Simulation summary

Compound & Case & Functional & Ionization potential [eV] \\
\hline
Hf1 Se6 Ti1 Zr1 & sheet & DFT-LDA & 5.6 \\